Crystal, Case, Functional, Remark, Result
"SiO2(101) (α-cristobalite, 4.9 single silanols/nm²)", "band of the Hf-N stretch of NH bonded to C and Hf (one mode per cell) at the reacting site after the step O-HfCl3* + MeNH2 → O-HfCl2(NHMe)* + HCl (earlier: HfCl4 binds at O-H and loses Cl as HCl), 1.6 nm² cell", rev-vdW-DF2, "not checked against measurements; the product may have lower forms; less sure, as it couples to atoms that were held", out-of-plane IR intensity per cell 0.6 km/mol
β-Si3N4(0001) with surface densities of 6.0 nm⁻² for NH2 and 6.0 nm⁻² for NH, "band of the scissor of NH2 bonded to Si (one mode per cell) at the reacting site after the step N-Hf(NH2)(NMe2)2* + NH3 → N-Hf(NH2)2(NMe2)* + HNMe2 (earlier: Hf(NMe2)4 binds at N-H and loses NMe2 as HNMe2, then NH3 replaces the grafted group's NMe2 with NH2, releasing HNMe2), 1.5 nm² cell", PBEsol, "not checked against measurements; another conformer than in r2SCAN+rVV10; the product may have lower forms; rough, from few k-points", "integrated IR absorption intensity per cell, summed over both in-plane polarisations 0.6 km/mol"
(2×1) reconstruction of clean Si(001), "band of the bend of GeH bonded to three Si (2 modes per cell) at the reacting site after the step H2O(g) → OH* + H* (at the two atoms of one dimer (bare Si and bare Ge)), 2.4 nm² cell", r2SCAN+rVV10, not checked against measurements; the product may have lower forms, out-of-plane IR intensity per cell 0.5 km/mol
adsorbate-free Ru(0001), "band of the wag of H bonded to Ru and Si (2 modes per cell) at the reacting site after the step SiH3(NiPr2) → SiH3* + NiPr2*, 1.0 nm² cell", r2SCAN+rVV10, not checked against measurements; the product may have lower forms, out-of-plane IR intensity per cell 0.0 km/mol